First-principles data

r2SCAN run on RuHf2Ta2 (I4/mmm) finished: atomic volume = 18.7 Å3/atom
HSE06 run on Au4Zr (I4/m) finished: atomic volume = 18.0 Å3/atom